| compound | case | method | remark | result |
|---|---|---|---|---|
| single oxygen vacancy flanked by 2 N that substitute for 2 O, near the interface of amorphous HfO2 on amorphous In3GaZn2O8 | at a depth of 0.1 Å in amorphous HfO2 from interface 1 | HSE06 | one site in one model; the defect moves or rebonds away from this site | net spin moment (charge state +1) 1 μB; largest Hirshfeld spin of one atom, on N (charge state +1) 0.67 μB |
| Rh(111) (clean surface) | surface Rh atom (bonded to 9 Rh, and to 2 C and Ru of the adsorbate; 0.3 Å above the adsorbate-free surface's top heavy atom) beside intact adsorbed Ru(EtCp)2, adsorbate coverage of 1.01 per nm² | r²SCAN+rVV10 | partly dissociated, with a bond stretched by over 18% | shortest bond length Rh-Rh 2.65 Å; longest bond length Rh-Rh 2.94 Å; shortest bond length Rh-C (to the adsorbate) 2.20 Å; longest bond length Rh-C (to the adsorbate) 2.24 Å; bond length Rh-Ru (to the adsorbate) 2.98 Å |
| S substituting for Sc at the Σ5 (310)[001] symmetric tilt grain boundary in L1_2-Al3Sc | solute concentration at the boundary of 1 atom/1.06 nm² | PBEsol | not checked against measurements | Rice-Wang change in the work of separation per solute atom (negative if embrittling) (solute at its most stable site on either fracture surface) -1.67 eV |
| clean Si(001)-(2×1) surface | band of the Si-H stretch of SiH bonded to C and two Si (one mode per cell) at the reacting site after the step Si2H6(g) → Si2H5* + H* (at the two atoms of one dimer (bare Si and bare C)), simulation cell of 2.4 nm² | rev-vdW-DF2 | the product may have lower forms | mean length of the stretching bonds 1.505 Å |
| Si (Fd-3m) substitutionally doped with 1.5×10²¹ cm⁻³ Pb (3.12 at.%) | regularly spaced neutral dopants, constrained to the pristine r2SCAN cell, no SO coupling | LAK on r²SCAN geometries | not checked against measurements | dopant scattering potential for electrons (rms matrix element times cell volume, between states 1.15 Å⁻¹ apart and 0.13 eV from the band edge) 33 eV Å³ |
| sp²-bonded a-BN | one Ne atom, deepest energy well in a single cell, centered 3.01 Å from the closest atom of the undisturbed matrix, with a closest contact of 3.07 Å between Ne and B | r²SCAN on r²SCAN+rVV10 geometries | not checked against measurements; the glass is a bond-switching model; bonds of the glass change; counted from a lower form of the glass | solution energy (from the free gas, negative if bound) -0.07 eV |
| m-HfO2 (001) slab in vacuum (P21/c, 2 cation layers) | per face and per 26 Å² cell: 2 O exchanged, each for 2 F | r²SCAN+rVV10 | not checked against measurements | mean cation Bader charge in cation layer 1 (counted from the surface, mean of both faces) 2.75 e |
| slab model of the orthorhombic Pca21 ZrO2 (100) surface (free-standing, 6 cation layers) | polar direction c, 3 O → 2 N exchanges at a density of 1 per 26 Å² on each side | HSE06 on r²SCAN+rVV10 geometries | not checked against measurements | surface energy (mean of both faces, relative to the crystal and free NH3 and H2O at 0 K) 4.77 J/m2; energy relative to the bulk monoclinic (P21/c) phase and free NH3 and H2O at 0 K 1339.4 meV per cation; energy of the crystal that it was cut from relative to the bulk monoclinic (P21/c) phase 62.7 meV per cation; energy change from the bare film (per 3 O replaced by 2 N, taking up NH3 and giving off H2O, negative if favorable) 5.454 eV; magnitude of the difference between its faces' vacuum levels 0.04 eV; change in ionisation energy from the bare film (from the bulk band edge, mean of both faces) -0.26 eV |
| Ne + Ti system (two neutral atoms in free space) | lowest-energy state found, μ > 0 for Ti(δ+) polarity | scalar-relativistic r²SCAN | - | dipole moment (0.125 Å apart) -1.17 D; dipole moment (0.15 Å apart) -1.21 D; dipole moment (0.2 Å apart) -1.23 D; dipole moment (0.25 Å apart) 3.03 D; dipole moment (0.3 Å apart) 2.99 D; dipole moment (0.35 Å apart) 2.98 D |
| aqueous cleavage of the Al-O bond of Al(OH)2(H2O)-OAl(OH)2(H2O) (a cluster model of Al2O3) by oxalic acid | explicit solvation by 3 further H2O, 1 mol dm⁻³ etchant, mechanism in which the metal first coordinates the new ligand | ωB97M-V/SMD//B3LYP-D4 | this method missed its lab check; the metal has fewer neighbors than in many solids, so may react far more easily than its film; the metal may hold too few waters; ωB97M-V's barriers on metals are below measured ones; forms with a further bridge, which can be much lower, were left out | gas-phase electronic part of the Gibbs energy barrier at 25 °C 48.4 kJ/mol; continuum solvation part of the Gibbs energy barrier at 25 °C 27.0 kJ/mol; zero-point part of the Gibbs energy barrier at 25 °C -1.4 kJ/mol; thermal enthalpy part of the Gibbs energy barrier at 25 °C -4.5 kJ/mol; entropic (-TΔS) part of the Gibbs energy barrier at 25 °C 9.2 kJ/mol |
| alpha-quartz SiO2 | As_Si-H_i complex, net magnetization 0 μB (q = +2), 1 μB (q = +1) | HSE06 | it has rearranged away from the named sites; one charge is never the lowest (negative U); the pair isn't bound at some charges; one vibration describes it poorly; such barriers missed their lab check, and real ones can be far lower | classical capture barrier from the configuration-coordinate curves (electron capture at charge +2) 2.09 eV; Marcus capture barrier (electron capture at charge +2) 0.22 eV; classical capture barrier from the configuration-coordinate curves (hole capture at charge +1) 0.10 eV; Marcus capture barrier (hole capture at charge +1) 0.01 eV |
| the gas-phase dissociation Mo(NtBu)Br⁻ → Mo(NtBu) + Br⁻ | - | ωB97M-V//ωB97X-D3(BJ) | not checked against measurements; a ground state's spin is unsure | dissociation energy at 0 K 2.50 eV |